According to GGA-PBEsol, cubic RbCuF<sub>3</sub> (using the RbFeF<sub>3</sub> cell parameters) has a density of states within about 0.4 eV of the Fermi level of 0.367 states/eV per atom, a shear modulus (Hill average) of 29.76 GPa, a Young's modulus (Hill average) of 77.18 GPa, an elastic constant C11 of 92.76 GPa, an elastic constant C12 of 48.52 GPa and an elastic constant C44 of 36.31 GPa.
According to optB88-vdW, Ta2HfNbCo6Ga2 in P3m1 has a density of states within about 0.4 eV of the Fermi level of 1.203 states/eV per atom.
At the GGA-PBEsol level, monoclinic HfVO<sub>4</sub> in P2<sub>1</sub>, no. 4 (+2% biaxial strain parallel to (010)) shows a density of states within about 0.4 eV of the Fermi level of 0.396 states/eV per atom, a spin polarisation near the Fermi level of 96.91 % and a largest spin moment on one atom of 0.992 μB.
According to optB86b-vdW, HfVTi2O8 in Cmm2 (-0.5% biaxial strain in the (100) plane) (remark: doubtful: the average over energy may be far from the value at the Fermi level itself, and can even change the other way) has a density of states within about 0.4 eV of the Fermi level of 0.281 states/eV per atom.
At the revPBE level, hexagonal Pt<sub>3</sub>In<sub>2</sub> in P6<sub>3</sub>/mmc, no. 194 (remark: doubtful) shows a density of states within about 0.4 eV of the Fermi level of 0.206 states/eV per atom.
According to PBE+D3(BJ), hexagonal TiMo<sub>3</sub>S<sub>8</sub> in P-6m2, no. 187 (-1% biaxial strain parallel to (0001)) (remark: doubtful: the average over energy may be far from the value at the Fermi level itself, and can even change the other way) has a density of states within about 0.4 eV of the Fermi level of 0.135 states/eV per atom.
At the GGA-PBEsol level, cubic LiCuTi<sub>4</sub>S<sub>8</sub> in F-43m, no. 216 ([111] axis strained uniaxially by -1%) (remark: doubtful) shows a density of states within about 0.4 eV of the Fermi level of 0.486 states/eV per atom.
At the GGA-PBE level, tetragonal NiMn in P4/mmm, no. 123 shows a density of states within about 0.4 eV of the Fermi level of 0.918 states/eV per atom and a largest spin moment on one atom of 2.722 μB.